First-principles data

Bi3SbTe6 in R-3m, no. 166, P incorporated on the Te sublattice (PTe), chemically ordered alloy, 6c position with a first shell of 3 Bi at a mean radius of 3.07 Å by r2SCAN+rVV10 with HSE06 band edges + a hydrogenic model with r2SCAN's band mass (remark: spin-orbit coupling matters here, and is left out; this method missed its lab check) -> transition level above valence band (0/-1) 0.00 eV, transition level below conduction band (0/-1) 0.70 eV
gaseous BMe2(PH3), name: dimethyl(phosphine)boron by G0W0@ωB97X-D3(BJ)//ωB97X-D3(BJ) (remark: not checked against measurements) -> binding energy of occupied level 1 (counted from the highest, with levels of like energy grouped) 6.2 eV, binding energy of occupied level 2 (counted from the highest, with levels of like energy grouped) 11.0 eV, binding energy of occupied level 3 (counted from the highest, with levels of like energy grouped) 11.0 eV, binding energy of occupied level 4 (counted from the highest, with levels of like energy grouped) 11.2 eV, binding energy of occupied level 5 (counted from the highest, with levels of like energy grouped) 13.1 eV, binding energy of occupied level 6 (counted from the highest, with levels of like energy grouped) 13.6 eV
4H-SiC in P6_3mc, no. 186, P incorporated on the C sublattice paired with Ti incorporated on the Si sublattice (PC–TiSi), on the quasi-cubic site of C and the quasi-cubic site of Si, net spin 0 μB at charge +1 and 1 μB at charge 0 by DD-r2SCAN -> mass-weighted displacement ΔQ between the charge states (+1/0) 0.84 amu^½ Å, largest displacement of an atom between the charge states (+1/0) 0.09 Å
interstitial Sn in a-C:H (36 at.% H), in the +2 charge state, mean over the most stable site of each cell by r2SCAN (remark: the glass is a bond-switching model; charge or spin leaves the guest in some cells) -> Bader charge of Sn 1.17 e, net spin moment 0.0 μB
wurtzite AlN, Y incorporated on the Al sublattice (YAl), charge +1, spin 1/2, about Cs symmetry, nucleus: Y with 5 N at 2.14 to 2.84 Å, part of the defect, 2.21 Å from the atom with the most spin by HSE06 (remark: the isotropic part lacks core polarization) -> principal ⁸⁹Y hyperfine value (smallest in size) 0.75 MHz, principal ⁸⁹Y hyperfine value (middle in size) 1.45 MHz, principal ⁸⁹Y hyperfine value (largest in size) -41.1 MHz
bimolecular gas-phase abstraction step OH + Ti(CH3)Cl3 → H2O + Ti(CH2)Cl3 by ωB97X-D3(BJ) -> Hirshfeld charge on the Ti in the first product 0.43 e, O-H distance (new bond in the second product) 0.96 Å, O-H Mayer bond order (new bond in the second product) 1.00, Hirshfeld charge on the O in the second product -0.33 e
rutile-type TiO2 with 2 Y and 1 Mo substituted on the Ti sublattice per 16-formula-unit cell, lowest in energy of the arrangements tried, relaxed to σij = 0, P1 space group, indexed on the ideal rutile cell with a ≤ b by PBEsol on r2SCAN+rVV10 geometries (remark: this method missed its lab check; the rutile cell is partly reconstructed; the rutile cell can't hold a distortion that may lower it) -> optical permittivity along a 6.67, optical permittivity along b 6.65, optical permittivity along c 7.57
Ir(hfac)(CO) adsorbed on Ir(100), hfac: hexafluoroacetylacetonate by rev-vdW-DF2 (remark: a bond is so stretched that an adsorbate may be little more than its pieces) -> longest C-F bond length within the adsorbate 1.36 Å
uncovered (10-10) surface of hexagonal wurtzite-type ZnO, ordered monolayer of the carboxylic acid C9H18O2 (R-COOH → RCOO* + H*, R = octyl, H* on a surface anion), coverage 4.47 molecules nm⁻², 3 per surface cell by rev-vdW-DF2 (remark: this kind of calculation missed its lab check; such changes were mostly too negative) -> change in work function on coating (the step in the vacuum level, with no band bending) -0.68 eV
F-43m AlSb containing 5.4×10²⁰ cm⁻³ of Ge_Sb defects (3.12% of Sb sites), periodic doping, neutral charge state, lattice vectors held at pristine r2SCAN+rVV10 values, SOC off by LAK on r2SCAN geometries (remark: the same calculation in HSE06 missed its lab check) -> calculated change in the band gap on doping (between the host-like band edges) -0.030 eV
beta-Ga2O3 in C2/m, no. 12, C incorporated on the O sublattice paired with an O vacancy (CO–VO), charge -1, spin 1/2, on the O site with 3 Ga at a mean 1.91 Å and the O site with 4 Ga at a mean 2.01 Å, about Cs symmetry, nucleus: Ga with 3 O at 1.86 to 1.89 Å, with the most spin by DD-PBE0 on HSE06 geometries (remark: this charge is never the stable one; the isotropic part lacks core polarization) -> isotropic ⁶⁹Ga hyperfine coupling a 3210 MHz, axial ⁶⁹Ga hyperfine coupling b (A∥ = a + 2b) 87.1 MHz
distorted, bare (100) slab of cubic TaN, surface Ta atom (bonded to 5 N, and to O of the adsorbate; 0.6 Å below the adsorbate-free surface's top heavy atom; one of 3 alike) beside intact adsorbed Si(OEt)4, coverage = 0.65/nm2 by r2SCAN on r2SCAN+rVV10 geometries (remark: the thin slab distorts; the surface is metastable, as it has a lower form) -> Bader charge of Ta (ground state) 1.86 e, Bader charge of Ta (with the core hole, counting its charge) 1.36 e, range of the initial-state Ta 4f7/2 shifts over the like atoms (highest less lowest) 0.06 eV
rutile SnO2 in P4_2/mnm, no. 136, Rh incorporated on the Sn sublattice (RhSn), charge 0, spin 1/2, about D2h symmetry, nucleus: Sn with 6 O at 2.06 to 2.07 Å, 3.7 Å from the atom with the most spin, mean of 4 alike by PBEsol on HSE06 geometries (remark: the isotropic part lacks core polarization) -> isotropic ¹¹⁹Sn hyperfine coupling a 15.9 MHz, axial ¹¹⁹Sn hyperfine coupling b (A∥ = a + 2b) 0.47 MHz
two-layer GeI2 in parallel orientation (bottom layer AbC, top layer BcA), stacking order: bottom → top, anions: uppercase by optB86b-vdW (remark: not checked against measurements) -> interlayer shear mode of rigid layers 11.6 cm-1, interlayer breathing mode of rigid layers 24.8 cm-1
an As dangling bond (backed by one Al, one Ga and one In) near the interface of Al2O3 on As-terminated In0.5Ga0.5As(001), 1.0 Å into the In0.5Ga0.5As from interface 2, the lower As-terminated (001) face of In0.5Ga0.5As against Al2O3, total charge 0, reaction: As-H → bare As + H on a nearby anion by r2SCAN (remark: one path at one site in one model; may include a change elsewhere in the stack; more than one step, with one saddle converged; only H's modes are counted; not checked against measurements) -> zero-point correction to the forward barrier (with hydrogen) -0.082 eV, zero-point correction to the forward barrier (with deuterium) -0.058 eV, zero-point correction to the reverse barrier (with hydrogen) -0.174 eV, zero-point correction to the reverse barrier (with deuterium) -0.123 eV, zero-point correction to the reaction energy (with hydrogen) 0.092 eV, zero-point correction to the reaction energy (with deuterium) 0.065 eV
2H-WSe2 in P6_3/mmc, no. 194, P incorporated on the Se sublattice paired with Re incorporated on the W sublattice (PSe–ReW), 2H polytype, at the measured lattice, charge 0, atom: Re with 1 P at 2.42 Å and 5 Se at 2.50 to 2.51 Å, part of the defect by r2SCAN ΔSCF (remark: such values missed their lab check, which had only other elements; the frozen core may make Re's shifts too large) -> core-level Re 4f binding-energy shift (relative to Re on W's site at charge +1) -0.55 eV, initial-state part of the Re 4f shift (relative to Re on W's site at charge +1) -0.58 eV, final-state (screening) part of the Re 4f shift (relative to Re on W's site at charge +1) 0.03 eV
clean α-Al2O3(1-102), Cl atom (bonded to Al of the surface; accepting an H bond from O) of reacted HCl (split into Cl (on Al) and H (on O)), coverage = 0.82/nm2 by PBEsol ΔSCF on r2SCAN+rVV10 geometries (remark: its lab check passed, but had no case like this; other products may be lower) -> core-level Cl 2p3/2 binding energy (from the vacuum level of the adsorbate-free surface, calibrated to one measured line) 203.68 eV
layered hexagonal (held flat) Zn0.67Mg0.33O with Al on 12.5% of the cation sites and compensating vacancies on 6.25% of the cation sites, stress-free, one quasi-random Zn23Mg16Al6O48 cell by PBEsol (remark: not checked against measurements) -> lattice constant a 3.423 Å, lattice constant c 4.275 Å
N(CH3)4⁺-assisted Si–N cleavage by aqueous OH⁻ in the Si(CH2SiH3)(OH)2-NHSiH3 model of SiCN, 3 more waters included explicitly, 1 mol dm⁻³ etchant with its components already associated, proceeds associatively by r2SCAN-D4/SMD//B3LYP-D4 (remark: this method missed its lab check; ωB97M-V's Si-N barriers are far below those from measured etch rates) -> Gibbs energy barrier at 25 °C (largest rise from the reactants or any minimum reached first) 65.8 kJ/mol, log10 of the Eyring rate per bond in s⁻¹ (25 °C, 1 mol/L of preassociated etchant) 1.3
complex of RuF4 with GeH3F produced in the gas-phase abstraction reaction between RuF5 and GeH3, quintet by r2SCAN-D4//ωB97X-D3(BJ) (remark: not checked against measurements) -> enthalpy at 298 K relative to the separated reactants -297.9 kJ/mol
α-cristobalite SiO2(101) with 4.9 Q3 silanols (single Si-OH) per nm², reaction O-SbCl2* + Se(SiMe3)2 → O-SbCl(Se(SiMe3))* + SiMe3Cl (ligand swap with a co-reactant; following O-H* + SbCl3 → O-SbCl2* + HCl; the grafted Sb is bonded to one O of the surface), 1.63 nm² surface cell by ωB97M-V//r2SCAN+rVV10 (remark: not checked against measurements; a higher saddle may lie on the way) -> activation barrier (from the adsorbed state) 1.28 eV, transition-state energy (relative to the separated reactants) 0.21 eV, reverse barrier (from the adsorbed products) 1.08 eV, overall barrier (largest rise from any state to a later one, desorption included) 1.28 eV
amorphous Al2O3 on β-Ga2O3(-201), Ga atom (bonded to 4 O at 1.82 to 1.89 Å; 3.3 Å from the defect's centre; 0.5 Å into the amorphous Al2O3 from the interface) at an O vacancy with added 2 H (charge +4; 2.5 Å into the β-Ga2O3 from the interface) in a stack by HSE06 ΔSCF (remark: atoms' shifts narrowly missed their lab check; one small model of the interface; the glass has partly ordered; includes a wider rearrangement of the stack; atoms move off their sites; the passivant doesn't stay bonded at the defect; includes this model's interface dipole) -> core-level Ga 2p binding-energy shift (relative to the mean line inside the β-Ga2O3 without the defect) 1.39 eV
NbAl3 in I4/mmm, Zr migration by the vacancy mechanism, on Al's site, paired with a vacancy of Al by RPBE on r2SCAN geometries (remark: the same calculation in r2SCAN missed its lab check) -> activation energy of diffusion at a fixed vacancy concentration 1.13 eV
TiSi2 in Fddd, free-standing 0.87 nm thick (111) film, with a the shortest axis and c the longest, 14 atomic layers, both faces Si-terminated and cut 0.28 Å above the next Si layer, with 4.4 H atoms/nm² adsorbed in an ordered layer on the top face, 300 K, current along [1-10] by RPBE on rescaled r2SCAN geometries (remark: not checked against measurements) -> ballistic conductance per width 3.76 G₀/nm, ballistic conductance per cross-sectional area 0.332 ×10¹⁵ S/m², ratio to the bulk's ballistic conductance per area 0.542, ratio to the bulk's conductivity (at the same constant relaxation time) 0.272